First-principles data

formula, space group, case, theory, remark, result
Mn₂FePtNi₂, P4mm, -, WC, -, density of states N(E) averaged over approximately EF ± 0.2 eV 0.781 states/eV per atom; spin polarization ratio near the Fermi energy -37.51 %; maximum local spin moment 3.360 μB
FeGaI₆, Cm, 1 GPa, PBEsol0, -, maximum local spin moment 3.809 μB
ZrTi2Si2, P4/mbm, -3% uniaxial strain along [001], WC, -, density of states N(E) averaged over approximately EF ± 0.2 eV 0.769 states/eV per atom
Mg3Nb2O8, C2/m, -, PBEsol, -, E_f -2.77 eV per atom
CaTiP₂O₈, C2/m, "under biaxial strain of +3.6% in the (100) plane, other dimensions fixed", PBEsol, doubtful: two programs disagree under PBEsol, strain energy per atom 19.47 meV atom⁻¹
HfTiSiGe, P2₁/m, ε_biax = +0.8% in the (001) plane, PBEsol, -, cell volume per atom 16.3 Å^3/atom
Zr₃Mo₅, Im3̄m, -, TM, -, density of states N(E) averaged over approximately EF ± 0.2 eV 1.275 states/eV per atom
CuO, P4₂/mmc, under +4.5% shear between [001] and [100], PBEsol, -, calculated band gap Eg 0.00 eV
MgHgCdS₃, P3m1, -, GW (G0W0@PBE), -, calculated band gap Eg 1.33 eV
Cu₄Zn₃, Immm, 7.5 GPa, HISS, -, calculated band gap Eg 0.00 eV
CdHg₃S₂Te₂, R3m, -, vdW-DF-cx, -, calculated band gap Eg 0.00 eV
Ti₃MnPd₄, P4/mmm, ε_biax = -1.6% in the (001) plane, SG4, -, calculated band gap Eg 0.00 eV
Zn₃SiSe₂F₆, P3̄m1, -, r²SCAN+D3(BJ), -, cell volume per atom 16.2 Å^3/atom
B₂AsN, R3m, -, PBEsol, doubtful: the cell is unstable against strain in DFT, elastic modulus C44 111.5 GPa; ν (Hill average) 0.310; empirically predicted hardness HV 12.52 GPa; polycrystalline longitudinal sound velocity 7.940 km/s; transverse wave speed cT in a polycrystalline solid 4.166 km/s; θD^el 652.5 K
FeSi2, Fm-3m, -, rSCAN, -, density of states N(E) averaged over approximately EF ± 0.2 eV 0.853 states/eV per atom; mean Fermi velocity ⟨vF⟩ 4.238 10⁵ m/s
CuAlTe₂, Pmn2₁, -, WC, -, E_f -0.17 eV per atom